DFT results

PBEsol predicts that Pb2Cd3S4Se (R3m) has a V/N of 29 Å³ per atom.
PET-MAD-S 1.6 (machine-learned potential) predicts that Zn2Si2PSb2As (P1) (P1 order with 67% unlike pairs) has a V/N of 24 Å³ per atom.
PBEsol predicts that La8As2Sb2SeS3 (No. 12) has a V/N of 28 Å³ per atom.
r2SCAN predicts that lanthanum aluminum sulfide (LaAlS3) (No. 167) (uniaxial strain ∥ [1-100]: -3%) has a V/N of 20 Å³ per atom.